First-principles data

CH3NH(ads) → CH2NH(ads) + H(ads) on Si-terminated Mo5Si3(110) was studied in r2SCAN+rVV10//rev-vdW-DF2 (remark: not checked against measurements), where its reaction energy E_rxn, non-interacting separate adsorbates equals -0.02 eV.
The reaction O-H* + WF6 → O-WF5* + HF (first ligand exchange) on hydroxylated wurtzite ZnO(0001), with 5.6 bridging OH per nm² (1.08 nm² cell) was studied in r2SCAN+rVV10 (remark: not checked against measurements; the polar slab has an unscreened field), where its reaction energy from separated reactants to separated products equals -1.65 eV, its best-site reaction energy including product desorption, from separated reactants to separated products (best of the sites found) equals -1.74 eV, its reaction energy ΔE, separated reactants → adsorbed products (before desorption) equals -2.51 eV and its energy of desorption of the gaseous product equals 0.86 eV.
Within ωB97M-V//r2SCAN+rVV10, the reaction F* + HfCp(NMe2)3 → NMe2* + Hf(C5H5)F(NMe2)2 (HfCp(NMe2)3 = (cyclopentadienyl)tris(dimethylamido)hafnium) on F/NH-terminated amorphous Si3N4 (4.3 F nm⁻², 4.3 NH nm⁻²) (1.16 nm² supercell) (remark: not checked against measurements; its edge-sharing tetrahedra may be unusually reactive; one patch of a glass that a learned potential made; the product isn't quite the equation's; the slab has a lower form) is found to have a reaction energy from the separated reactants to the separated products of -0.69 eV.
the reaction Ru(PF2)* → Ru* + PF2* on Ru(0001) was studied in RPBE//rev-vdW-DF2 (remark: this method puts whole depositions too far uphill), where its reaction energy E_rxn, non-interacting separate adsorbates equals -0.09 eV.